Computed values

HSE06 ΔSCF on r2SCAN+rVV10 geometries run on am-SiO2 with a surface OH concentration of 4.1 per nm², C atom (in C4H11O2Si; bonded to 2 H and 2 C) of the adsorbed product of the step O-Si(nPr)(OMe)2* + H2O → O-Si(nPr)(OH)(OMe)* + MeOH (earlier: Si(nPr)(OMe)3 binds at O-H and loses OMe as MeOH), coverage 0.69 per nm² (remark: its lab check passed, but had no case like this; one small patch, and a learned potential made the glass; the surface is metastable, as it has a lower form; the product may have lower forms) finished: core-level C 1s binding energy (from the vacuum level of the adsorbate-free surface, calibrated to one measured line) = 290.07 eV